Computed values

Formula & Symmetry & Method & Result \\
\hline
TaNiO$_{4}$ & P2$_{1}$/c, monoclinic & r²SCAN+U & spin polarisation of a current along its best direction 0.0 %; largest altermagnetic splitting 0.00 eV; mean altermagnetic splitting 0.000 eV; lead of the best altermagnetic order over the best other -70.8 meV per magnetic atom \\
CrKCl$_{3}$ & Pnma, orthorhombic & r²SCAN+U & spin polarisation of a current along its best direction 0.0 %; largest altermagnetic splitting 0.00 eV; mean altermagnetic splitting 0.000 eV; lead of the best altermagnetic order over the best other -5.3 meV per magnetic atom \\
3R-AgNiO2 & R-3m & r²SCAN+U & spin polarisation of a current along its best direction 0.0 %; largest altermagnetic splitting 0.00 eV; mean altermagnetic splitting 0.000 eV \\
Ti3Fe2NiGe3 & Amm2 & DFT-r2SCAN & spin polarisation of a current along its best direction 0.0 %; largest altermagnetic splitting 0.00 eV; mean altermagnetic splitting 0.000 eV; lead of the best altermagnetic order over the best other -29.9 meV per magnetic atom \\
MnLiP & P4/nmm, tetragonal & r²SCAN+rVV10 & spin polarisation of a current along its best direction 0.0 %; largest altermagnetic splitting 0.00 eV; mean altermagnetic splitting 0.000 eV \\
Mn$_{2}$LaGeN & Cmcm, orthorhombic & DFT-r2SCAN & spin polarisation of a current along its best direction 0.0 %; largest altermagnetic splitting 0.00 eV; mean altermagnetic splitting 0.000 eV; lead of the best altermagnetic order over the best other -202.7 meV per magnetic atom \\
MnPS$_{3}$ & C2/m, monoclinic & r²SCAN+rVV10 & spin polarisation of a current along its best direction 0.0 %; largest altermagnetic splitting 0.00 eV; mean altermagnetic splitting 0.000 eV \\
Fe$_{2}$LiBr$_{6}$ & Pnnm, orthorhombic & r²SCAN+U+rVV10 & spin polarisation of a current along its best direction 0.0 %; largest altermagnetic splitting 0.00 eV; mean altermagnetic splitting 0.000 eV; lead of the best altermagnetic order over the best other -0.6 meV per magnetic atom \\
AuFeCs$_{2}$Cl$_{6}$ & I4/mmm, tetragonal & r²SCAN+U+rVV10 & spin polarisation of a current along its best direction 0.0 %; largest altermagnetic splitting 0.00 eV; mean altermagnetic splitting 0.000 eV \\
Gd$_{2}$CaCBr$_{3}$ & I4$_{1}$22, tetragonal & r²SCAN+rVV10 & spin polarisation of a current along its best direction 0.0 %; largest altermagnetic splitting 0.00 eV; mean altermagnetic splitting 0.000 eV; lead of the best altermagnetic order over the best other -39.1 meV per magnetic atom \\
Ba2CaCuFe2F14 & C2/c & r²SCAN+U & spin polarisation of a current along its best direction 0.0 %; largest altermagnetic splitting 0.00 eV; mean altermagnetic splitting 0.000 eV; lead of the best altermagnetic order over the best other -0.5 meV per magnetic atom \\
Ba1 Dy2 Ni1 O5 & Immm, #71 & r²SCAN+U & spin polarisation of a current along its best direction 0.0 %; largest altermagnetic splitting 0.00 eV; mean altermagnetic splitting 0.000 eV \\
V$_{2}$ZnO$_{4}$ & I4$_{1}$/a, tetragonal & r²SCAN+U & spin polarisation of a current along its best direction 0.0 %; largest altermagnetic splitting 0.00 eV; mean altermagnetic splitting 0.000 eV; lead of the best altermagnetic order over the best other -2.7 meV per magnetic atom \\
CoZnGe$_{2}$O$_{6}$ & C2/c, monoclinic & r²SCAN+U & spin polarisation of a current along its best direction 0.0 %; largest altermagnetic splitting 0.00 eV; mean altermagnetic splitting 0.000 eV \\
RbCrICl2 & Pc & r²SCAN+U & spin polarisation of a current along its best direction 0.0 %; largest altermagnetic splitting 0.00 eV; mean altermagnetic splitting 0.000 eV; lead of the best altermagnetic order over the best other -2.0 meV per magnetic atom \\
CrCuO$_{4}$ & Cmcm, orthorhombic & r²SCAN+U & spin polarisation of a current along its best direction 0.0 %; largest altermagnetic splitting 0.00 eV; mean altermagnetic splitting 0.000 eV; lead of the best altermagnetic order over the best other -2.0 meV per magnetic atom \\